Computed values

lattice diffusion of Ni in fcc Cu by RPBE (remark: the same calculation in r2SCAN missed its lab check) → Q = E_f + E_m (E_f = 0 if no defect must form) 1.98 eV
lattice diffusion of B in fcc Rh by DFT (r2SCAN) (remark: this method missed its lab check) → Q = E_f + E_m (E_f = 0 if no defect must form) 2.17 eV
diffusion of H along the Σ11 (113)[1-10] symmetric tilt GB in fcc Al by RPBE (remark: the same calculation in r2SCAN missed its lab check) → activation energy for diffusion along [1-10] (including any defect formation energy) 0.17 eV, activation energy for diffusion along [33-2] (including any defect formation energy) 0.25 eV, activation energy in the easiest direction minus the bulk value -0.01 eV, lowest grain-boundary diffusion activation energy relative to bulk, including the segregation energy -0.18 eV